DFT results

Compound; Space group; System; Functional; Remark; Result
GaAl₃AsSb₃; P3m1; uniaxial strain ε = +1.2% along [0001]; PBEsol+D3(BJ); -; "strain energy 1.338 meV per atom; uniaxial stress (tension positive) 1.326 GPa"
A15 V₃Pt; -; uniaxial strain ε = +0.75% along [110]; CHGNet 0.3.0 (machine-learned potential); -; "strain energy -0.031 meV per atom; uniaxial stress (tension positive) 0.132 GPa"
Si₅C; P3m1; (0001) plane strained biaxially by +0.8%; MACE-MPA-0 (machine-learned potential); -; "strain energy 0.970 meV per atom; average of the two in-plane principal stresses (tension taken as positive) 1.136 GPa"
rubidium hexafluoridobromate(V); R-3m; (10-10) plane strained biaxially by -1.5%; r²SCAN; -; "strain energy 0.898 meV per atom; average of the two in-plane principal stresses (tension taken as positive) -0.610 GPa"
WSTe; P-3m1; (0001) plane strained biaxially by +1.6%; r2SCAN+D3(BJ); -; "strain energy 7.228 meV per atom; average of the two in-plane principal stresses (tension taken as positive) 3.349 GPa"
Nb2AuC; R-3m; +0.5% biaxial strain in the (10-10) plane; MACE-MPA-0 (machine-learned potential); -; "strain energy 0.510 meV per atom; average of the two in-plane principal stresses (tension taken as positive) 1.069 GPa"
Sc₄PSe₃; Pm-3m; (111) plane strained biaxially by +1%; r²SCAN; -; "strain energy 1.919 meV per atom; average of the two in-plane principal stresses (tension taken as positive) 1.518 GPa"
CdZn3Se2Te2; Pm; -3.6% biaxial strain in the (010) plane, other dimensions held; r²SCAN; doubtful: two programs disagree under PBEsol; strain energy 29.59 meV per atom
wurtzite cadmium monosulfide; -; uniaxial strain ε = -2% along [0001]; r²SCAN; -; "strain energy 1.949 meV per atom; uniaxial stress (tension positive) -1.216 GPa"
BaCF; C2/m; (001) plane strained biaxially by -1.2%; BEEF-vdW; -; "strain energy 1.649 meV per atom; average of the two in-plane principal stresses (tension taken as positive) -0.871 GPa"
ZnInAlS₄; I-4; +3% (100) biaxial strain, out-of-plane dimension fixed; GGA-PBEsol; -; "strain energy 11.03 meV per atom; average of the two in-plane principal stresses (tension taken as positive) 2.519 GPa"
TaGaSeCl₄; C2; uniaxial strain ε = -1% along [100]; r2SCAN+rVV10; -; "strain energy 0.180 meV per atom; uniaxial stress (tension positive) -0.221 GPa"
AlSb; P63/mmc; +1% biaxial strain in the (0001) plane; HSE; doubtful; strain energy 1.913 meV per atom
β-trisilicon tetranitride; -; +1.5% (0001) biaxial strain, out-of-plane dimension fixed; GGA-PBEsol; -; "strain energy 8.567 meV per atom; average of the two in-plane principal stresses (tension taken as positive) 8.502 GPa"
A-type lanthanum sesquioxide; -; +2% [1-100] uniaxial strain, lateral dimensions fixed; vdW-DF-cx; -; "strain energy 4.367 meV per atom; uniaxial stress (tension positive) 4.234 GPa"
Pb6SSe5; C2/m; -1% biaxial strain in the (100) plane; GFN1-xTB (tight binding); -; "strain energy 1.028 meV per atom; average of the two in-plane principal stresses (tension taken as positive) -0.725 GPa"